Simulation summary

Calculations on orthorhombic ordered Zr0.5Ti0.5O2 in #18 with r2SCAN + spin-orbit coupling yield an energy separation of the spin-split valence bands of 0.00 meV and a conduction-electron spin splitting of 0.00 meV.
Calculations on orthorhombic Ba2MgThSe5 in #36 with r2SCAN+rVV10 yield a ΔHf of -2.09 eV per atom.
With r2SCAN+rVV10, we obtain for BaTe in P63/mmc an electric field gradient (EFG) Vzz at barium nuclei of -1.16 ×10²¹ V/m², a (Vxx − Vyy)/Vzz at the Ba site of 0.00, a Ba NQCC (absolute value) of 6.61 MHz, a max. NQR freq. (Ba) of 3.30 MHz, an electric field gradient (EFG) Vzz at tellurium nuclei of 2.76 ×10²¹ V/m² and a (Vxx − Vyy)/Vzz at the Te site of 0.00.
Calculations on MgPaUO6 in P-31c with DFT (r2SCAN) yield a density-of-states mass of conduction electrons of 21 m₀, a NC (300 K) of 2.3e+21 per cm³, a gap to the next-higher conduction band in the same spin channel of 0.00 eV, a ΔE from CBM to opposite-spin CBM of 0.01 eV, a density of states effective mass of holes of 35 m₀ and a 300 K effective density of valence-band states NV of 5.2e+21 per cm³.